Computed values

Crystal; Space group; System; Theory; Remark; Specific surface energy [J m-2]
MnFe3O5; Cmcm; (025) surface; r²SCAN+U+rVV10; -; 1.3
monoclinic ordered TiGe0.5Si0.5(011) slab; P21/m; -; r2SCAN meta-GGA; -; 1.6
tetragonal Mo2N(101) slab; -; -; r2SCAN meta-GGA; -; 2.3
AlB2-type ThSi2(10-11) slab; -; -; r2SCAN meta-GGA; -; 1.0
monoclinic ordered Sb2Te1.5Se1.5(20-1) slab; Cm; -; r²SCAN+rVV10; -; 0.3
CaBi4O9; Cmc21; (511) surface; r2SCAN meta-GGA; -; 0.8
trigonal Ag18NiN6Se5O18(10-14) slab; P3; spin polarization neglected; r2SCAN meta-GGA; may be polar; 0.6
monoclinic Cu2ZnGeTe3S(10-1) slab; Cm; -; r²SCAN+rVV10; -; 0.5
Ba2MgBr6; P21/c; (10-3) surface; r²SCAN+rVV10; -; 0.3
orthorhombic Hf3S(170) slab; Cmcm; -; r2SCAN meta-GGA; -; 1.7
orthorhombic Ti3Ru(013) slab; Immm; -; DFT-LDA; -; 2.5
HfZr2N4; Cmc21; (023) surface; r2SCAN meta-GGA; may be polar; 1.7